First-principles data

r2SCAN+rVV10 gives WOCl$_{3}$ (Imm2, No. 44) (remark: without LO-TO splitting) a maximum zone-center phonon frequency (no LO-TO splitting) of 618 cm^-1.